| crystal | symmetry | case | method | remark | defect formation enthalpy ΔH$_{f}$ [eV] |
|---|---|---|---|---|---|
| LaAuGa$_{5}$ | P4/mmm | neutral Va$_{\mathrm{Au}}$ defect, 28-atom host supercell, chemical potentials taken from the elemental phases | PET-OMat-S (machine-learned potential) | - | 1.39 |
| Al$_{6}$NAsSb$_{4}$ | C2 | neutral Va$_{\mathrm{Sb}}$ defect (site 4 of 4), 36-atom host supercell, chemical potentials taken from the elemental phases | GGA-PBEsol | - | 1.97 |
| K$_{4}$Ta$_{3}$BiO$_{12}$ | Im-3m | neutral Va$_{\mathrm{O}}$ defect (next to 2 Ta), 40-atom host supercell, chemical potentials taken from the elemental phases | GGA-PBEsol | doubtful: the cell's symmetry or starting geometry may have kept it from a lower structure | 3.42 |
| MgGa$_{5}$ | C2/m | neutral Mg$_{\mathrm{Ga}}$ defect (site 1 of 3), 36-atom cell, Mg-rich growth conditions | HSE | doubtful: it includes the strain energy of another functional's geometry | -0.22 |
| In$_{5}$GaP$_{3}$As$_{3}$ | Pm | neutral Ga$_{\mathrm{P}}$ defect (site 2 of 3), 24-atom host supercell, chemical potentials taken from the elemental phases | HSE | doubtful: it includes the strain energy of another functional's geometry | 2.44 |
| SnHf$_{2}$MoS$_{8}$ | C2/m | neutral Va$_{\mathrm{S}}$ defect (next to 2 Hf and 1 Mo), 24-atom host supercell, chemical potentials taken from the elemental phases | r2SCAN-L | doubtful: it includes the strain energy of another functional's geometry | 1.98 |
| Hf$_{3}$TiBi$_{4}$ | Pmmn | neutral Va$_{\mathrm{Hf}}$ defect (next to 5 Bi, 3 Hf and 1 Ti), 32-atom host supercell, chemical potentials taken from the elemental phases | HSE06+D3(BJ) | doubtful: it includes the strain energy of another functional's geometry | 2.76 |
| TaPt$_{4}$ | C2/m | neutral Va$_{\mathrm{Ta}}$ defect, 30-atom cell, Pt-rich growth conditions | SevenNet-0 (machine-learned potential) | - | 0.46 |
| Pd$_{2}$Au | I4/mmm | neutral B$_{\mathrm{i}}$ defect, 27-atom cell, Pd-rich growth conditions | rev-vdW-DF2 | doubtful: it includes the strain energy of another functional's geometry | -0.71 |
| V$_{2}$Ru$_{3}$Ir$_{3}$ | Pm | neutral Va$_{\mathrm{Ir}}$ defect (site 2 of 3), 32-atom host supercell, chemical potentials taken from the elemental phases | BEEF-vdW | doubtful: it includes the strain energy of another functional's geometry | 2.88 |
| CoAg$_{4}$Al$_{3}$ | R3m | neutral Va$_{\mathrm{Ag}}$ defect (site 4 of 4), 32-atom host supercell, chemical potentials taken from the elemental phases | r²SCAN | doubtful: it includes the strain energy of another functional's geometry | 0.73 |
| Pm2O3 | P-3m1 | neutral O vacancy (4-fold site), 30-atom cell, O-rich | HSE | doubtful: it includes the strain energy of another functional's geometry | 6.64 |
| Sr$_{2}$BiF$_{2}$ | I4/mmm | neutral Va$_{\mathrm{Bi}}$ defect, 25-atom host supercell, chemical potentials taken from the elemental phases | GGA-PBEsol | - | 1.35 |
| GaAl$_{7}$P$_{8}$ | P3m1 | neutral Al$_{\mathrm{P}}$ defect (site 3 of 8), 48-atom host supercell, chemical potentials taken from the elemental phases | GGA-PBEsol | doubtful | 4.29 |
| MgRh$_{2}$Ni | I-4m2 | neutral Mg$_{\mathrm{Ni}}$ defect, 32-atom host supercell, chemical potentials taken from the elemental phases | GGA-PBEsol | - | -0.02 |
| CdSn$_{6}$ZnO$_{8}$ | Pm | neutral Va$_{\mathrm{Sn}}$ defect (site 6 of 6), 32-atom host supercell, chemical potentials taken from the elemental phases | OFR2 | doubtful: it includes the strain energy of another functional's geometry | 1.90 |
| La$_{6}$SnBi | P4/mmm | neutral Bi$_{\mathrm{La}}$ defect (next to 2 Bi, 8 La and 2 Sn), 32-atom host supercell, chemical potentials taken from the elemental phases | GGA-PBEsol | - | -0.67 |
| Mg$_{3}$La$_{2}$Zn$_{3}$ | R3m | neutral Va$_{\mathrm{Zn}}$ defect (site 1 of 3), 32-atom host supercell, chemical potentials taken from the elemental phases | PBEsol+D3(BJ) | doubtful: it includes the strain energy of another functional's geometry | 1.01 |
| Mo$_{2}$STe$_{3}$ | P3m1 | neutral O$_{\mathrm{i}}$ defect, 24-atom host supercell, chemical potentials taken from the elemental phases | HSE | doubtful: it includes the strain energy of another functional's geometry | 0.82 |
| Al4NPAs2 | Pmm2 | neutral Al interstitial, 32-atom cell, from the pure elements | GGA-PBEsol | - | 1.34 |
| In4Ga2P3As3 | Pm | neutral In vacancy (site 3 of 4), 24-atom cell, from the pure elements | r2SCAN+rVV10 | doubtful: it includes the strain energy of another functional's geometry | 3.45 |
| MnFeBr$_{4}$ | R-3m | neutral Va$_{\mathrm{Fe}}$ defect, 24-atom host supercell, chemical potentials taken from the elemental phases | r²SCAN | doubtful: it includes the strain energy of another functional's geometry | 0.66 |
| Ta$_{2}$NbWS$_{8}$ | Pmm2 | neutral W$_{\mathrm{Ta}}$ defect (site 2 of 2), 24-atom host supercell, chemical potentials taken from the elemental phases | r2SCAN+D3(BJ) | - | 0.90 |
| YRh5SnP2 | P4/mmm | neutral P vacancy, 36-atom cell, from the pure elements | r²SCAN | - | 3.75 |
| Ba3YSb2O9 | P-3m1 | neutral Y-on-Ba antisite (site 1 of 2), 30-atom cell, from the pure elements | MACE-MPA-0 (machine-learned potential) | doubtful: the cell's symmetry or starting geometry may have kept it from a lower structure | 1.70 |
| Rh$_{6}$In$_{3}$B$_{2}$Sn$_{2}$ | P-62m | neutral Va$_{\mathrm{Sn}}$ defect, 26-atom host supercell, chemical potentials taken from the elemental phases | GGA-PBEsol | - | 3.76 |
| In$_{2}$BNP$_{2}$ | P3m1 | neutral N$_{\mathrm{P}}$ defect (4-fold site), 24-atom host supercell, chemical potentials taken from the elemental phases | GGA-PBEsol | - | -0.30 |
| Sc5CSe4 | I4/m | neutral Sc interstitial, 30-atom cell, from the pure elements | BEEF-vdW | doubtful: it includes the strain energy of another functional's geometry | 3.69 |
| Co$_{8}$NiB$_{2}$Si$_{4}$ | I-42m | neutral Ni$_{\mathrm{Co}}$ defect, 30-atom host supercell, chemical potentials taken from the elemental phases | HSE | doubtful: it includes the strain energy of another functional's geometry | -0.68 |
| Cu$_{2}$Zn$_{3}$ | Fdd2 | neutral C$_{\mathrm{i}}$ defect, 30-atom cell, Zn-rich growth conditions | HSE | doubtful: it includes the strain energy of another functional's geometry | 3.93 |
| RbKLi$_{2}$Se$_{2}$ | P4mm | neutral Va$_{\mathrm{K}}$ defect, 48-atom host supercell, chemical potentials taken from the elemental phases | r²SCAN | - | 2.87 |
| Sc$_{6}$NbO$_{12}$ | R-3 | neutral Nb$_{\mathrm{Sc}}$ defect, 38-atom host supercell, chemical potentials taken from the elemental phases | HSE | doubtful: it includes the strain energy of another functional's geometry | -4.52 |